wurtzite CdS (space group P63mc); mBJ; hole effective mass m_h* harmonically averaged over directions 0.584 m_0 [lab value: hole mass = 0.8 m_e (density-of-states)]
SnSiO4 (space group I41md); DFT-LDA; hole effective mass m_h* harmonically averaged over directions 1.332 m_0; G_VRH 103.9 GPa; polycrystalline Young's modulus (Hill) 271.6 GPa; elastic stiffness constant C11 449.6 GPa; elastic stiffness constant C12 20.52 GPa; elastic stiffness constant C13 167.5 GPa
Sr4RuCrO8 (space group Cmmm); r2SCAN meta-GGA; maximum atom-resolved spin moment 2.650 μ_B
MnFePtPd (space group Pmmm); GGA-PBEsol; total magnetic moment per atom 0.0 μB per atom
rhombohedral ordered Mg3As1.5P0.5 (space group R-3m); PET-MAD-S 1.6 (machine-learned potential); cell volume per atom 23 A^3/atom
tetragonal RuIn3 (space group P4_2/mnm), uniaxial [001] strain of +3%, laterally clamped; PET-OMAD-S (machine-learned potential); energy difference ΔE with respect to the unstrained lattice 7.156 meV per atom; uniaxial stress (+ tensile, − compressive) 3.378 GPa
tetragonal ordered Zr0.5Ti0.5O2 (space group P-4m2), under an applied pressure of 4 GPa; GGA-PBEsol (remark: doubtful); hole effective mass m_h* harmonically averaged over directions 1.536 m_0
monoclinic ordered PtS0.75Se0.75Te0.5 (space group Pm), +3% strain applied along the [100] axis; vdW-DF-C09; energy difference ΔE with respect to the unstrained lattice 1.758 meV per atom; uniaxial stress (+ tensile, − compressive) 0.910 GPa
orthorhombic BAlSbAs (space group Pmc2_1), ordering with Pm symmetry, 67% of pairs unlike; DFT-LDA; DOS within ~0.4 eV of E_F 0.106 states/eV per atom
trigonal ordered CrSe0.5Te0.5 (space group P-3m1); GGA-PBEsol; total magnetic moment per atom 1.9 μB per atom
hexagonal Pd4PtGe (space group P-6m2); DFT-LDA; DOS within ~0.2 eV of E_F 0.853 states/eV per atom
trigonal ordered In0.5Ga0.5Se (space group P3m1), +3% strain applied along the [11-20] axis; rev-vdW-DF2; unit cell dimension a 3.924 Å; c-axis length 32.54 Å; crystal density 5.147 g/cm³; mean nearest-neighbor separation 2.574 Å; minimum distance from In to its nearest neighbors 2.635 Å; longest center-to-vertex distance in the In coordination polyhedron 2.799 Å